| compound | symmetry | case | theory | remark | result |
|---|---|---|---|---|---|
| RhIn2 | I4/mcm | - | LDA (VWN) | - | calculated band gap 0.00 eV |
| Y2HfAs3 | P-3m1 | - | PET-OMAD-S (machine-learned potential) | - | shear modulus (Hill average) 57.19 GPa; Young's modulus (Hill average) 143.2 GPa; elastic constant C11 167.9 GPa; elastic constant C12 50.02 GPa; elastic constant C13 70.14 GPa; elastic constant C33 147.8 GPa |
| GaAl2N3 | Immm | at 2 GPa | r²SCAN | - | lattice constant a 2.893 Å; lattice constant b 4.092 Å; lattice constant c 8.684 Å; density 5.354 g/cm³; mean distance to the nearest neighbour 2.020 Å; shortest distance from Al to its first shell of neighbours 2.007 Å |
| Ti2VC2 | R-3m | - | GGA-PBEsol | - | bulk modulus 178 GPa |
| MoTa2W3 | P-3m1 | - | WC | - | calculated band gap 0.00 eV |
| Ba5V4O15 | P-3m1 | on the lattice of Ba5Nb4O15 | r²SCAN | - | calculated band gap 1.60 eV |
| K3Na6AsP2 | Immm | - | LDA (VWN) | - | calculated band gap 0.66 eV |
| TiWCu | I4mm | - | optB88-vdW | - | volume 14.8 Å³/atom |
| La2W4SiGe3C2 | I4mm | +1.6% uniaxial strain along [110] | r²SCAN | - | mean transverse strain -0.300 % |
| KRbHgTe | F-43m | - | HSE | - | calculated band gap 2.47 eV |
| tetradymite (Bi2Te2S) | R-3m | - | vdW-DF-C09 | without LO-TO splitting | top optical phonon 198 cm-1 |
| In4Al3P2Sb5 | R3m | - | vdW-DF-cx | doubtful: it includes the strain energy of another functional's geometry | energy of formation -0.10 eV/atom |
| ZnCd3Se2Te2 | Cmm2 | - | GGA-PBEsol | - | energy of formation -0.47 eV/atom |
| La3YO8 | Cm | - | SOGGA11-X | - | calculated smallest direct gap 7.703 eV |
| Ag4Br2I3Cl3 | Cm | - | r²SCAN+D3(BJ) | - | volume 28.6 Å³/atom |
| NaTbO2 | I4_1/amd | +0.5% biaxial strain in the (001) plane | GGA-PBEsol | - | strain normal to the (001) plane -0.596 % |
| nickel perrhenate | P-3m1 | +3% biaxial strain in the (0001) plane, other dimensions held | r²SCAN+rVV10 | - | lowest optical phonon at the zone centre (negative if imaginary) 34.79 cm⁻¹ |
| LuCoC | P4_2/mmc | - | MACE-MPA-0 (machine-learned potential) | - | highest zone-centre vibration of the computed cell 948.1 cm⁻¹ |
| TiNbC2 | Pmm2 | - | r²SCAN+rVV10 | - | calculated band gap 0.00 eV |
| NiAg4Al5 | P4/mmm | - | r²SCAN | - | density of states within about 0.2 eV of the Fermi level 0.297 states/eV per atom |
| Ti8LiPtCu2 | C2/m | - | MACE-MPA-0 (machine-learned potential) | - | shear modulus (Hill average) 52.21 GPa; Young's modulus (Hill average) 137.9 GPa; highest zone-centre vibration of the computed cell 381.4 cm⁻¹; energy of mixing from Ti4LiCu and Ti4PtCu in the Cmmm structure 6.567 meV/atom; Poisson's ratio (Hill average) 0.321; longitudinal speed of sound in a polycrystal 5.574 km/s |
| Ti3NbMoAl | I4/mmm | - | GGA-PBEsol | - | volume 16.1 Å³/atom |
| Au2Br3Cl | Pm | at 2 GPa | r²SCAN+D3(BJ) | without LO-TO splitting | top optical phonon 242 cm-1 |
| PdNb2S6 | C2/m | - | optB86b-vdW | - | density of states within about 0.2 eV of the Fermi level 0.170 states/eV per atom |